Compound  Symmetry  Case  Theory  Remark  Result
CoV  Pm-3m  uniaxial [110] strain of +0.5%  PBEsol+SOC  -  net magnetization 0.91 μB per atom
PbSe4Zn2  I-42m  -  r2SCAN  without LO-TO splitting  highest phonon wavenumber at q = 0 (without LO–TO splitting) 211 cm^-1
Ca2Ga3Hg4Mg  P-4m2  constrained to the Ca2MgAu4Ga3 lattice  HSE12+SOC  -  density of states N(E) averaged over approximately E_F ± 0.2 eV 0.314 states/eV per atom
GaSb5  C2/c  under 6 GPa pressure  LDA  -  density of states N(E) averaged over approximately E_F ± 0.4 eV 0.486 states/eV per atom